Simulation summary

* reaction Sc(Me-amd)Cp2* → Sc(cyclo[CCHCHCHCH])(Me-amd)(Cp)* + H* on Al/Sc-terminated Al3Sc(111) precovered with 2.5 CH3CH(CH2)CH3 per nm², 2.03 nm² cell, Me-amd: N,N'-dimethylacetamidinate: harmonic transition-state theory on r2SCAN+rVV10//rev-vdW-DF2 (remark: the same calculation in rev-vdW-DF2 missed its lab check on clean surfaces' barriers; may be too fast, as any rise to the separated fragments isn't counted) log10(k_f/s⁻¹) at 200 °C 0.2, log10(k_f/s⁻¹) at 300 °C 2.5, log10(k_f/s⁻¹) at 400 °C 4.1
* elementary step Si3H8(ads) + Cl(ads) → SiH3SiH2SiH2(ads) + HCl(ads) on Si-terminated Mo3Si(110) at a precoverage of 8.9 Cl nm⁻², supercell area of 1.35 nm²: harmonic transition-state theory on optB88-vdW//rev-vdW-DF2 (remark: the same calculation in rev-vdW-DF2 missed its lab check on clean surfaces' barriers; the layer rearranges into a higher form than its reference, and a lower one may exist; the barrier may be too high, as the path starts above the reactants' lowest state) log10 of the forward rate constant in site⁻¹ s⁻¹ at 200 °C and unit coverages -29.5, log10 of the forward rate constant in site⁻¹ s⁻¹ at 300 °C and unit coverages -22.6, log10 of the forward rate constant in site⁻¹ s⁻¹ at 400 °C and unit coverages -17.8
* reaction Hf(CH3)(Cp)* → Hf(Cp)* + CH3* on Si-terminated HfSi(210) (axes b < c < a): harmonic transition-state theory on RPBE//rev-vdW-DF2 log10(k_f/s⁻¹) at 200 °C -1.5, log10(k_f/s⁻¹) at 300 °C 1.0, log10(k_f/s⁻¹) at 400 °C 2.8, base-10 logarithm of the per-site reverse rate constant in s⁻¹ at 300 °C and unit coverages 10.6
* reaction chd* → cyclo[CH2CHCHCHCHCH]* + H* on Rh(111) precovered with 2.5 Me-amd per nm², 1.57 nm² cell, Me-amd: N,N'-dimethylacetamidinate, chd: 1,3-cyclohexadiene: harmonic transition-state theory on optB88-vdW//rev-vdW-DF2 (remark: the same calculation in rev-vdW-DF2 missed its lab check on clean surfaces' barriers; may be too fast, as any rise to the separated fragments isn't counted) log10(k_f/s⁻¹) at 200 °C 9.4, log10(k_f/s⁻¹) at 300 °C 10.1, log10(k_f/s⁻¹) at 400 °C 10.5